Calculated properties

Calculations on the aqueous cleavage of the Ge-Ge bond of Ge(OH)-Ge at a corner of a ten-atom cage cut from germanium and capped with H, as on a (111) face (a cluster model of germanium) by water (3 further explicit waters, in pure water, associative path) with ωB97M-V/C-PCM//B3LYP-D4 (remark: this method missed its lab check; ωB97M-V's barriers for Ge and SiGe are far above those from measured etch rates) yield an overall free-energy barrier ΔG‡ (25 °C, largest climb from the reactants or any earlier minimum) of 146.8 kJ/mol and a log10 of the Eyring rate constant per bond (s⁻¹) in pure water at 25 °C of -12.9.

With ωB97M-V/SMD//B3LYP-D4, we obtain for Si–Si hydrolysis of SiF3-SiH3 (silicon cluster model, aqueous, NH3-assisted) (3 further explicit waters, etchant at 1 mol/L, associative path) (remark: this method missed its lab check) an overall free-energy barrier ΔG‡ (25 °C, largest climb from the reactants or any earlier minimum) of 74.5 kJ/mol, a log10 of the Eyring rate constant per bond (s⁻¹) at 25 °C and 1 M etchant of -0.3 and a log10 k_Eyring (second order, per bond, k in L mol⁻¹ s⁻¹, dilute limit, 25 °C) of 5.2.

With LC-ωPBE-D3(BJ)/SMD//B3LYP-D4, we obtain for the aqueous cleavage of the Y-O bond of YCl2(H2O)-OY(OH)2(H2O) (a cluster model of Y2O3) by HF (3 further explicit waters, etchant at 1 mol/L, an alternative to the lowest path found, a path on which the metal first binds the new group) (remark: this method missed its lab check; the metal has fewer neighbors than in many solids, so may react far more easily than its film; the metal may hold too few waters; ωB97M-V's barriers on metals are below measured ones; forms with a further bridge, which can be much lower, were left out) an overall free-energy barrier ΔG‡ (25 °C, largest climb from the reactants or any earlier minimum) of 57.0 kJ/mol.

Calculations on H3O⁺-assisted cleavage of the Si–N bond by HF in water for the Si(NH2)3-N(CH3)SiH3 cluster model of SiCN (3 further explicit waters, etchant at 1 mol/L, its parts already together, an alternative to the lowest path found, associative path) with LC-ωPBE-D3(BJ)/SMD//B3LYP-D4 (remark: this method missed its lab check; rough, as a constrained structure stands in for a saddle; ωB97M-V's Si-N barriers are far below those from measured etch rates) yield an overall free-energy barrier ΔG‡ (25 °C, largest climb from the reactants or any earlier minimum) of 57.2 kJ/mol.

With ωB97M-V/SMD//B3LYP-D4, we obtain for Si-O bond scission in SiF3-OAl(OH)2(H2O) (Al silicate cluster model) by aqueous F⁻ (3 further explicit waters, etchant at 1 mol/L, an alternative to the lowest path found, associative path) (remark: this method missed its lab check; the metal has fewer neighbors than in many solids, so may react far more easily than its film; the metal may hold too few waters; forms with a further bridge, which can be much lower, were left out) an overall free-energy barrier ΔG‡ (25 °C, largest climb from the reactants or any earlier minimum) of 39.3 kJ/mol.

With r²SCAN-D4/SMD//B3LYP-D4, we obtain for aqueous-phase Si–H scission by HF2⁻ in the Si(SiH3)3-H cluster model of Si (6 further explicit waters, etchant at 1 mol/L, associative path) (remark: this method missed its lab check) an overall free-energy barrier ΔG‡ (25 °C, largest climb from the reactants or any earlier minimum) of 94.6 kJ/mol and a log10 of the Eyring rate constant per bond (s⁻¹) at 25 °C and 1 M etchant of -3.8.

With PBE0-D3(BJ)/SMD//B3LYP-D4, we obtain for the aqueous cleavage of the Si-Ge bond of SiH2(GeH3)-GeH3 (a cluster model of SiGe) by OH⁻ (1 further explicit water, etchant at 1 mol/L, an alternative to the lowest path found, direct path with no adduct) (remark: this method missed its lab check; with so few waters the barrier may be far off; ωB97M-V's barriers for Ge and SiGe are far above those from measured etch rates) an overall free-energy barrier ΔG‡ (25 °C, largest climb from the reactants or any earlier minimum) of 46.0 kJ/mol.

With PBE0-D3(BJ)/SMD//B3LYP-D4, we obtain for H3O⁺-mediated Ge–Si bond hydrolysis in Ge(OH)3–SiH3 (SiGe cluster model) in aqueous solution (3 further explicit waters, etchant at 1 mol/L, dissociative path) (remark: this method missed its lab check; probably too high, as the hydronium must stay beside the bond; ωB97M-V's barriers for Ge and SiGe are far above those from measured etch rates) an overall free-energy barrier ΔG‡ (25 °C, largest climb from the reactants or any earlier minimum) of 220.7 kJ/mol and a log10 of the Eyring rate constant per bond (s⁻¹) at 25 °C and 1 M etchant of -25.9.

Calculations on hydrolytic Si–O bond scission by water alone in aqueous Si(OH)3-OSn(OH)3 (a molecular model of tin silicate) (3 further explicit waters, in pure water, associative path) with LC-ωPBE-D3(BJ)/SMD//B3LYP-D4 (remark: this method missed its lab check; the metal has fewer neighbors than in many solids, so may react far more easily than its film; the metal may hold too few waters; forms with a further bridge, which can be much lower, were left out) yield an overall free-energy barrier ΔG‡ (25 °C, largest climb from the reactants or any earlier minimum) of 61.0 kJ/mol and a log10 of the Eyring rate constant per bond (s⁻¹) in pure water at 25 °C of 2.1.

Calculations on the aqueous cleavage of the Si-N bond of Si(NH2)2(OH)-NHSiH3 (a cluster model of silicon nitride) by H3PO4 (6 further explicit waters, etchant at 1 mol/L, an alternative to the lowest path found, associative path) with ωB97M-V/C-PCM//B3LYP-D4 (remark: this method missed its lab check; rough, as a constrained structure stands in for a saddle; ωB97M-V's Si-N barriers are far below those from measured etch rates) yield an overall free-energy barrier ΔG‡ (25 °C, largest climb from the reactants or any earlier minimum) of 80.4 kJ/mol.

Calculations on the aqueous cleavage of the Si-H bond of SiH2(NH2)-H (a cluster model of hydrogen-rich nitride or polysilazane) by water (3 further explicit waters, in pure water, associative path) with LC-ωPBE-D3(BJ)/SMD//B3LYP-D4 (remark: this method missed its lab check; probably overstates the barrier, as another protonated group would leave first) yield an overall free-energy barrier ΔG‡ (25 °C, largest climb from the reactants or any earlier minimum) of 99.8 kJ/mol and a log10 of the Eyring rate constant per bond (s⁻¹) in pure water at 25 °C of -4.7.

With DLPNO-CCSD(T)/CBS//B3LYP-D4 plus ωB97M-V/SMD solvation, we obtain for wet-etch cleavage of the Si-C bond of SiF3-CH2OH by F⁻ in water (cluster stand-in for an as-deposited or plasma-exposed low-k film) (3 further explicit waters, etchant at 1 mol/L, associative path) (remark: this method missed its lab check) an overall free-energy barrier ΔG‡ (25 °C, largest climb from the reactants or any earlier minimum) of 133.5 kJ/mol and a log10 of the Eyring rate constant per bond (s⁻¹) at 25 °C and 1 M etchant of -10.6.

With ωB97M-V/SMD//B3LYP-D4, we obtain for the reaction in which HF, acting with H3PO4, splits the Si–O bond of Si(CH3)(OH)2–OSi(OH)3 (a cluster model of a low-dielectric-constant organosilicate) in water (3 further explicit waters, etchant at 1 mol/L, its parts already together, associative path) (remark: this method missed its lab check) an overall free-energy barrier ΔG‡ (25 °C, largest climb from the reactants or any earlier minimum) of 66.2 kJ/mol and a common logarithm of the transition-state theory (TST) rate per bond per second with 1 molar pre-associated etchant at 25 °C of 1.2.

With ωB97M-V/C-PCM//B3LYP-D4, we obtain for the aqueous cleavage of the Si-H bond of Si-H at a corner of a ten-atom cage cut from silicon and capped with H, as on a (111) face (a cluster model of silicon) by OH⁻ with N(CH3)4⁺ (3 further explicit waters, etchant at 1 mol/L, its parts already together, associative path) (remark: this method missed its lab check) an overall free-energy barrier ΔG‡ (25 °C, largest climb from the reactants or any earlier minimum) of 72.7 kJ/mol and a common logarithm of the transition-state theory (TST) rate per bond per second with 1 molar pre-associated etchant at 25 °C of 0.1.

Calculations on the aqueous cleavage of the Si-N bond of Si(NHSiH3)(NH2)2-NHSiH3 (a cluster model of silicon nitride) by two HF (3 further explicit waters, etchant at 1 mol/L, its parts already together, associative path) with ωB97M-V/C-PCM//B3LYP-D4 (remark: this method missed its lab check; probably overstates the barrier, as another protonated group would leave first; ωB97M-V's Si-N barriers are far below those from measured etch rates) yield an overall free-energy barrier ΔG‡ (25 °C, largest climb from the reactants or any earlier minimum) of 43.3 kJ/mol and a common logarithm of the transition-state theory (TST) rate per bond per second with 1 molar pre-associated etchant at 25 °C of 5.2.

Calculations on the H3O⁺-assisted cleavage of the Si–N bond of Si(NH2)2F-N(SiH3)2 (a Si3N4 model cluster) by H3PO4 in water (3 further explicit waters, etchant at 1 mol/L, its parts already together, associative path) with ωB97M-V/SMD//B3LYP-D4 (remark: this method missed its lab check; probably overstates the barrier, as another protonated group would leave first; ωB97M-V's Si-N barriers are far below those from measured etch rates) yield an overall free-energy barrier ΔG‡ (25 °C, largest climb from the reactants or any earlier minimum) of 32.5 kJ/mol and a common logarithm of the transition-state theory (TST) rate per bond per second with 1 molar pre-associated etchant at 25 °C of 7.1.

Calculations on the reaction SiH3-H + HF2⁻ in water with NH4⁺, breaking the Si-H bond (3 further explicit waters, etchant at 1 mol/L, its parts already together, associative path) with ωB97M-V/C-PCM//B3LYP-D4 (remark: this method missed its lab check) yield an overall free-energy barrier ΔG‡ (25 °C, largest climb from the reactants or any earlier minimum) of 76.2 kJ/mol and a common logarithm of the transition-state theory (TST) rate per bond per second with 1 molar pre-associated etchant at 25 °C of -0.6.

Calculations on Ta–O bond cleavage in TaO(OH)2-OTaO(OH)2 (a cluster model of Ta2O5) by HF2⁻ in aqueous solution (3 further explicit waters, etchant at 1 mol/L, a path on which the metal first binds the new group) with ωB97M-V/C-PCM//B3LYP-D4 (remark: this method missed its lab check; the metal has fewer neighbors than in many solids, so may react far more easily than its film; the metal may hold too few waters; ωB97M-V's barriers on metals are below measured ones; forms with a further bridge, which can be much lower, were left out) yield an overall free-energy barrier ΔG‡ (25 °C, largest climb from the reactants or any earlier minimum) of 81.1 kJ/mol and a log10 of the Eyring rate constant per bond (s⁻¹) at 25 °C and 1 M etchant of -1.4.

Calculations on the aqueous Ga–P oxidation reaction between H2O2 and the Ga(OH)2(H2O)–PH2 molecular cluster model of GaP (2 further explicit waters, etchant at 1 mol/L, multistep oxidation) with r²SCAN-D4/SMD//B3LYP-D4 (remark: this method missed its lab check; the metal has fewer neighbors than in many solids, so may react far more easily than its film; the metal may hold too few waters; ωB97M-V's barriers on metals are below measured ones) yield an overall free-energy barrier ΔG‡ (25 °C, largest climb from the reactants or any earlier minimum) of 57.1 kJ/mol and a log10 of the Eyring rate constant per bond (s⁻¹) at 25 °C and 1 M etchant of 2.8.

Calculations on the aqueous cleavage of the Si-O bond of Si(OSiH3)3-OH (a cluster model of SiO2) by H3PO4 with H3O⁺ (3 further explicit waters, etchant at 1 mol/L, its parts already together, associative path) with r²SCAN-D4/SMD//B3LYP-D4 (remark: this method missed its lab check) yield an overall free-energy barrier ΔG‡ (25 °C, largest climb from the reactants or any earlier minimum) of 67.8 kJ/mol and a common logarithm of the transition-state theory (TST) rate per bond per second with 1 molar pre-associated etchant at 25 °C of 0.9.

With ωB97M-V/SMD//B3LYP-D4, we obtain for the wet-etch step in which F⁻, with NH4⁺ present, breaks the Si-Si bond of SiH(OH)-Si on an edge of a ten-atom silicon cluster terminated by H (cluster model of the (100) Si face), in aqueous solution (3 further explicit waters, etchant at 1 mol/L, its parts already together, associative path) (remark: this method missed its lab check; B3LYP-D4 and ωB97M-V disagree, so the saddle may be misplaced) an overall free-energy barrier ΔG‡ (25 °C, largest climb from the reactants or any earlier minimum) of 41.8 kJ/mol and a common logarithm of the transition-state theory (TST) rate per bond per second with 1 molar pre-associated etchant at 25 °C of 5.5.

With ωB97M-V/SMD//B3LYP-D4, we obtain for the aqueous cleavage of the Si-H bond of Si(SiH3)(OH)2-H (a cluster model of silicon) by HF2⁻ with NH4⁺ (3 further explicit waters, etchant at 1 mol/L, its parts already together, associative path) (remark: this method missed its lab check) an overall free-energy barrier ΔG‡ (25 °C, largest climb from the reactants or any earlier minimum) of 65.5 kJ/mol and a common logarithm of the transition-state theory (TST) rate per bond per second with 1 molar pre-associated etchant at 25 °C of 1.3.

Calculations on the aqueous-phase oxidation of SiH-Si at its Si-Si bond (corner site, H-passivated Si10 cluster, (111) model) by H2O2 with HF (3 further explicit waters, etchant at 1 mol/L, its parts already together, one-step oxidation) with PBE0-D3(BJ)/SMD//B3LYP-D4 (remark: this method missed its lab check) yield an overall free-energy barrier ΔG‡ (25 °C, largest climb from the reactants or any earlier minimum) of 117.0 kJ/mol and a common logarithm of the transition-state theory (TST) rate per bond per second with 1 molar pre-associated etchant at 25 °C of -7.7.

With LC-ωPBE-D3(BJ)/SMD//B3LYP-D4, we obtain for aqueous-phase HF2⁻ attack cleaving the Ge–N linkage of the GeF3-NH2 cluster representing an oxidized germanium nitride surface (3 further explicit waters, etchant at 1 mol/L, associative path) (remark: this method missed its lab check; another path, with a much lower barrier, may be taken instead) an overall free-energy barrier ΔG‡ (25 °C, largest climb from the reactants or any earlier minimum) of 72.1 kJ/mol and a log10 of the Eyring rate constant per bond (s⁻¹) at 25 °C and 1 M etchant of 0.2.